Computed values

Within r2SCAN, an O atom (bonded to 1 In and 2 Ga; 2.98 Å from the defect) at interstitial H (charge +1; as a hydroxyl; nearest metals Ga at 2.4 Å, Ga at 2.5 Å, Ga at 2.9 Å, In at 3.0 Å and Ga at 3.1 Å) in amorphous In-Ga mixed oxide with a molar In-to-Ga ratio of 1:5 (remark: such values missed their lab check; a learned potential made the glass; includes a lasting rearrangement of the glass) is found to have a ¹⁷O quadrupolar coupling constant C_Q of 4.72 MHz and an EFG asymmetry parameter η of 0.30.
selenium at the Σ5 (210)[001] symmetric tilt grain boundary in bcc molybdenum (substituting on the most compressed Mo site, one solute atom per 0.89 nm²) was studied in r2SCAN (remark: this method missed its lab check), where its ΔE_seg (bulk Mo substitutional reference, negative = exothermic segregation) equals -0.66 eV.
Within r2SCAN on HSE06 geometries, Co on Ga's site in zinc-blende GaAs [F-43m] (charge -1, spin 3/2, about Td symmetry, nucleus: Ga with 4 As at 2.45 to 2.46 Å, 6.92 Å from the atom with the most spin, mean of 12 alike) (remark: the isotropic part lacks core polarization; in a test radical the isotropic part was over 25% off the all-electron value) is found to have a ⁶⁹Ga isotropic hyperfine coupling of 1.23 MHz and an anisotropic part (A∥ − a_iso)/2 of the ⁶⁹Ga hyperfine interaction of 0.09 MHz.
Within PBEsol on r2SCAN geometries, a Ta atom occupying an Al lattice site in Al2Pt [Fm-3m] (rich limits set by the pure elements or spontaneous vacancies, ignoring other compounds) (remark: not checked against measurements) is found to have a defect formation energy of dissolved Ta, Pt-rich chemical potentials, bulk Ta reference of 0.18 eV and a defect formation energy of dissolved Ta, Al-rich chemical potentials, bulk Ta reference of 1.48 eV.
Bi diffusion via vacancies in MoSi2 [I4/mmm] (on Si's site, paired with a vacancy of Si, rich limits set by the pure elements or spontaneous vacancies, ignoring other compounds) was studied in PBEsol on r2SCAN geometries (remark: the same calculation in r2SCAN missed its lab check; may not be converged with the cell's size; diffusion in real samples may be far faster), where its activation energy for diffusion including vacancy formation in the molybdenum-rich limit equals 1.65 eV and its activation energy for diffusion including vacancy formation in the silicon-rich limit equals 2.55 eV.
Within transition-state theory on HSE06-D3(BJ)//r2SCAN+rVV10, the reaction O-Ta(NtBu)(NEtMe)2* + H2O → O-Ta(NtBu)(NEtMe)(OH)* + HNEtMe (co-reactant's ligand exchange; following O-H* + Ta(NtBu)(NEtMe)3 → O-Ta(NtBu)(NEtMe)2* + HNEtMe; the grafted Ta is bonded to one O of the surface) on α-cristobalite SiO2(101) with 4.9 single silanols per nm² (1.63 nm² cell) (remark: r2SCAN+rVV10 missed its lab check on barriers; a higher saddle may lie on the way; a lower path may exist; the products lie above the transition state; the reference surface relaxed to a lower form) is found to have a log_10 r for barrier crossing from the gas phase (r in s⁻¹ per unoccupied site, p = 1 Torr, T = 100 °C) of 1.7, a log_10 r for barrier crossing from the gas phase (r in s⁻¹ per unoccupied site, p = 1 Torr, T = 200 °C) of 1.4, a log_10 r for barrier crossing from the gas phase (r in s⁻¹ per unoccupied site, p = 1 Torr, T = 300 °C) of 1.3, a log_10 r for barrier crossing from the gas phase (r in s⁻¹ per unoccupied site, p = 1 Torr, T = 400 °C) of 1.2, a base-10 logarithm of the forward reaction rate constant (s⁻¹) from the adsorbed complex at 100 °C of 4.3 and a base-10 logarithm of the forward reaction rate constant (s⁻¹) from the adsorbed complex at 200 °C of 5.8.
wurtzite ZnO doped with Sn (4.17% of cation sites), charge-compensated by cation vacancies (4.17% of cation sites) (stress-free, one quasi-random Zn44Sn2O48 cell) was studied in r2SCAN+rVV10, where its Q_Bader(O), mean equals -1.28 e.
Within RPBE//rev-vdW-DF2, the reaction SiH3CH3* → CH3* + SiH3* on Si-terminated PtSi(011) (axes b < a < c) precovered with 3.8 CH2CHCH2 per nm² (1.58 nm² cell) (remark: the barrier may be too high, as the path starts above the reactants' lowest state) is found to have a transition-state energy relative to the separately adsorbed products of 3.05 eV, an apparent activation barrier, referenced to the gas-phase reactant of 2.71 eV and a difference in gas-referenced transition-state energy between the covered and clean surfaces (covered − clean) of 1.00 eV.